DFT results

[HSE] near-interfacial V_O in an amorphous Al₂O₃/SiO₂ bilayer, both layers amorphous, at a depth of 5.4 Å in amorphous Al₂O₃ from interface 2, 2-fold coordinated by Al (remark: one site in one model; a metastable level; this method missed its lab check): transition level above valence band of amorphous Al2O3 (+1/0) = 3.53 eV, transition level below conduction band of amorphous Al2O3 (+1/0) = 1.91 eV, transition level above valence band of amorphous SiO2 (+1/0) = 4.02 eV, transition level below conduction band of amorphous SiO2 (+1/0) = 3.45 eV